DFT results

Within CCSD(T)//ωB97X-D3(BJ), the gas-phase dissociation MgEt(OH) → Mg(OH) + C2H5 (remark: not checked against measurements) is found to have a bond dissociation energy at 0 K of 2.45 eV.
Within r2SCAN meta-GGA, YZn3 (space group Pnma, no. 62) (r2SCAN cell and atomic positions, with c > a > b) is found to have a product ρλ of resistivity and mean free path (constant mean free path, along a) of 16.5 ×10⁻¹⁶ Ω m², a product ρλ of resistivity and mean free path (constant mean free path, along b) of 14.2 ×10⁻¹⁶ Ω m², a product ρλ of resistivity and mean free path (constant mean free path, along c) of 24.4 ×10⁻¹⁶ Ω m² and a product ρλ of resistivity and mean free path (constant mean free path, from the conductivity's mean over directions) of 17.4 ×10⁻¹⁶ Ω m².
gaseous AlF2 (name: aluminium difluoride) was studied in r2SCAN-D4//ωB97X-D3(BJ), where its adiabatic ionization energy equals 8.80 eV.
Within transition-state theory on rev-vdW-DF2//r2SCAN+rVV10, the reaction O-H* + RuCp2 → O-Ru(C5H5)* + CpH (RuCp2 = bis(cyclopentadienyl)ruthenium) at a full inhibitor layer of bis(dimethylamino)dimethylsilane (bound by SiMe2(NMe2)2 + H* → SiC4H12N* + C2H7N; 0.7 per nm²) on methylated a-SiO2 (SiOCH model) with 2.8 Si-CH3 and 1.4 OH per nm² (at a gas pressure of 10 Pa, in a 1.45 nm² simulation cell) (remark: not checked against measurements; one patch of a glass that a learned potential made; the slab may have a lower form; with estimated vibrations) is found to have a Arrhenius activation energy of the reaction from the adsorbed state (250 °C) of 2.33 eV, a log10 of the rate constant of the reaction from the adsorbed state in s⁻¹ (250 °C) of -10.4, a log10 of the reverse rate constant in s⁻¹ (250 °C) of 6.9, a Arrhenius activation energy of desorption of the gaseous product (250 °C) of 1.41 eV, a log10 of the rate constant of desorption of the gaseous product in s⁻¹ (250 °C) of 5.0 and a log10 of the reaction probability per collision (250 °C) of -24.2.
Within HSE06 + Boltzmann transport with a constant mean free path, cubic O3Re (r2SCAN-optimized geometry) (remark: not checked against measurements) is found to have a transverse orbital magnetoresistance Δρ/ρ (averaged over three axes, with field times mean free path at 100 T nm) of 0.36 %, a transverse orbital magnetoresistance Δρ/ρ (averaged over three axes, with field times mean free path at 1000 T nm) of 12 %, a longitudinal orbital magnetoresistance Δρ/ρ (averaged over three axes, with field times mean free path at 100 T nm) of 0.098 % and a longitudinal orbital magnetoresistance Δρ/ρ (averaged over three axes, with field times mean free path at 1000 T nm) of 2.1 %.
the gas-phase dissociative ionization e⁻ + BMe2Br → BMeBr + CH3⁺ + 2 e⁻ was studied in r2SCAN-D4//ωB97X-D3(BJ) (remark: not checked against measurements), where its thermochemical threshold energy at 0 K equals 14.28 eV.
Within r2SCAN+rVV10, an isolated slab with 6 metal-atom layers built from bulk ferroelectric Pca21 ZrO2 in the (001) orientation (polar axis c, with 2 × (OH⁻ added on the positive face and H⁺ added on the negative face) per 27 Å² cell, faces named by its polarization as cut) (remark: not checked against measurements; the film left that phase as it relaxed, and what it became depends on the search) is found to have a mean bond length of O bound to 2 cations (at the polarization's positive face) of 2.00 Å, a mean Bader charge of O bound to 2 cations (at the polarization's positive face) of -1.24 e, a mean bond length of O bound to 3 cations (at the polarization's positive face) of 2.13 Å, a mean Bader charge of O bound to 3 cations (at the polarization's positive face) of -1.33 e, a mean bond length of OH bound to 2 cations (at the polarization's positive face) of 2.18 Å and a mean Bader charge of OH bound to 2 cations (at the polarization's positive face) of -0.69 e.
An O atom (bonded to 2 Ga and 1 Zn; 2.47 Å from the defect) at interstitial H (charge -1; as H on metal; nearest metals Ga at 1.8 Å, In at 2.0 Å, Zn at 2.4 Å, In at 2.5 Å and Ga at 2.8 Å) in amorphous phase of In-Ga-Zn-O with 3:2:1 cation stoichiometry was studied in r2SCAN meta-GGA (remark: such values missed their lab check; a learned potential made the glass; usually not the lowest form at this charge; includes a lasting rearrangement of the glass; the sign means little, as η is near 1), where its quadrupole coupling C_Q of ¹⁷O equals -3.70 MHz and its field-gradient asymmetry η equals 0.94.